First-principles data

## Cd1 Cl5 Mn1 Na1 (#15)
r2SCAN+U+rVV10 results
field gradient Vzz (Mn): 1.60 ×10²¹ V/m²
field gradient's asymmetry (Mn): 0.04
quadrupole coupling size (Mn): 12.8 MHz
highest NQR line (Mn): 3.83 MHz

## As3 Mo3 Sr2 (#187)
r²SCAN results
interband ε2 (0.5 eV): 6.4
interband ε2 (0.75 eV): 4.7
interband ε2 (1 eV): 7.6
interband ε2 (1.25 eV): 7.8
interband ε2 (1.5 eV): 8.6
interband ε2 (2 eV): 15

## Al4 Au3 La2 Sb1 (#115)
r²SCAN results
states at Fermi level with spin-orbit coupling: 0.36 per eV per atom

## Sc2NiIr5B2 (P4/mbm)
r²SCAN results
states at the Fermi level: 0.31 per eV per atom

## Ce1 F6 Pd1 (#163)
r²SCAN results
hole mass (in the ab plane): 20 m_e
hole mass (along c): 8.2 m_e

## Ge1 Sn3 (#115)
r²SCAN results
elastic constant (C11): 90.4 GPa
elastic constant (C12): 18.4 GPa
elastic constant (C13): 33.8 GPa
elastic constant (C33): 76.6 GPa
elastic constant (C44): 36.6 GPa
elastic constant (C66): 21.0 GPa

## Au5 Ba6 P1 (#71)
r²SCAN results
field gradient Vzz (P): -0.33 ×10²¹ V/m²
field gradient's asymmetry (P): 0.53

## Cr1 F6 Ga1 In1 (#5)
r2SCAN+U shifted to the HSE06 gap results
refractive index at 589 nm (at 21° from c): 1.59
refractive index at 589 nm (at 19° from a): 1.61
refractive index at 589 nm (along b): 1.61